With GGA-PBEsol, we obtain for CuKC2 (#123) a harmonic mean of the directional hole effective masses of 1.030 mₑ, a Voigt–Reuss–Hill shear modulus of 17.67 GPa, a Young's modulus E in the Hill approximation of 45.56 GPa, an elastic constant C11 of 30.54 GPa and an elastic constant C12 of 14.87 GPa.
With r²SCAN, we obtain for ZnCaOSe (#186) a harmonic mean of the directional hole effective masses of 0.410 mₑ.
With GGA-PBEsol, we obtain for CdTiTeO6 (P312) (remark: doubtful) a harmonic mean of the directional hole effective masses of 1.942 mₑ.
With vdW-DF2, we obtain for KNaLi2Be4P4 (C2/m) a harmonic mean of the directional hole effective masses of 0.476 mₑ and an E_mix (ref. NaLiBe2P2 and KLiBe2P2, both P-3m1) of 11.42 meV per atom.
With GGA-PBEsol, we obtain for Zn5HgS4Te2 (#8) (remark: doubtful) a harmonic mean of the directional hole effective masses of 0.263 mₑ.
With LDA, we obtain for AgKF6 (#166) a harmonic mean of the directional hole effective masses of 3.586 mₑ, a Voigt–Reuss–Hill shear modulus of 11.51 GPa, a Young's modulus E in the Hill approximation of 30.84 GPa, an elastic constant C11 of 54.18 GPa and an elastic constant C12 of 27.05 GPa.
With r2SCAN+D3(BJ), we obtain for ScSeCl (Pmmn) (remark: doubtful) a harmonic mean of the directional hole effective masses of 0.566 mₑ.
With GGA-PBEsol, we obtain for Cu2GeS3 (Cmc21) (remark: doubtful) a harmonic mean of the directional hole effective masses of 0.455 mₑ.
With rVV10, we obtain for Al2Si2TeS (P2/m) a harmonic mean of the directional hole effective masses of 0.348 mₑ, a Voigt–Reuss–Hill shear modulus of 16.98 GPa, a Young's modulus E in the Hill approximation of 44.28 GPa, a frequency of the highest optical mode at Γ in the computed cell of 477.3 cm-1, an E_mix (ref. AlSiTe and AlSiS, both R-3m) of 1.289 meV per atom and a VRH Poisson's ratio of 0.304.
Calculations on GaPOSe2S (P1) with r2SCAN+D3(BJ) yield a harmonic mean of the directional hole effective masses of 1.478 mₑ.
Calculations on MgPb2SnSe4 (P2/m) with BLYP yield a harmonic mean of the directional hole effective masses of 0.106 mₑ.
With TASK, we obtain for NbLaCa2O6 (#87) (remark: doubtful) a harmonic mean of the directional hole effective masses of 1.699 mₑ.
Calculations on Sn4S3Te (C2/m) with TASK (remark: doubtful: the gap is so narrow that the bands may be inverted) yield a harmonic mean of the directional hole effective masses of 0.069 mₑ.
With OFR2, we obtain for Rb2SiH6 (#225) a harmonic mean of the directional hole effective masses of 1.425 mₑ.
Calculations on AlBi3Se6 (#160) with rVV10 yield a harmonic mean of the directional hole effective masses of 0.545 mₑ.
Calculations on YTaO4 (yttrium orthotantalate) (#36) with r2SCAN+rVV10 (remark: doubtful) yield a harmonic mean of the directional hole effective masses of 2.144 mₑ.
With r2SCAN+D3(BJ), we obtain for ordered Cs0.2K0.4Rb0.4F (#12) (remark: doubtful) a harmonic mean of the directional hole effective masses of 4.682 mₑ.
With HISS, we obtain for ordered CdS0.75Te0.25 (#31) a harmonic mean of the directional hole effective masses of 0.453 mₑ.
With r2SCAN+D3(BJ)-ATM, we obtain for LiZnPO4 (lithium zinc orthophosphate) (#82) a harmonic mean of the directional hole effective masses of 2.762 mₑ.
Calculations on AgCaAsO4 (#82) with r²SCAN yield a harmonic mean of the directional hole effective masses of 4.834 mₑ, a Voigt–Reuss–Hill shear modulus of 5.72 GPa, a Young's modulus E in the Hill approximation of 16.53 GPa, an elastic constant C11 of 77.62 GPa and an elastic constant C12 of 56.30 GPa.
With LDA, we obtain for CsRb2Au3P2 (R-3m) a harmonic mean of the directional hole effective masses of 0.363 mₑ.
Calculations on BiRbSTe (#160) with r²SCAN (remark: doubtful) yield a harmonic mean of the directional hole effective masses of 0.924 mₑ.
With r2SCAN+SOC, we obtain for ordered Mg0.2Cd0.4Hg0.4Se (#160) (remark: doubtful: the gap is so narrow that the bands may be inverted) a harmonic mean of the directional hole effective masses of 0.096 mₑ.
Calculations on PbSi4O9 (#5) with LDA (remark: doubtful) yield a harmonic mean of the directional hole effective masses of 2.509 mₑ.